First-principles data

Formula, Space group, System, Method, Result
tetragonal Ta4N5, No. 87, point defect Mn_i, r2SCAN meta-GGA, QTAIM atomic charge q(Mn) 1.26 e; Mn magnetic moment 3.91 μ_B; relaxation volume 5.6 Å^3; minimum Mn-N distance 2.19 Å
Cu, Fm-3m, "cleavage through a sheet of Mn on Cu sites in the (111) plane, 9.04 Mn per nm² or 1 per 2 primitive cells of the plane, neutral cell, cut between atomic planes 2.06 Å apart, with Mn on the relaxed surface after cleaving", r2SCAN meta-GGA, QTAIM atomic charge q(Mn) 0.46 e; shortest Mn-Mn interatomic distance 2.527 Å; z(Mn) − z(topmost host atom) 0.21 Å; Mn magnetic moment 3.81 μ_B